Computed values

1. FeIrAl2 in Fm-3m, zinc at the aluminum position, 25% Zn: WC density of states within about 0.4 eV of the Fermi level 0.787 states/eV per atom, spin polarisation near the Fermi level -60.60 %, net spin moment of the cell 1.673 μB, largest spin moment on one atom 0.835 μB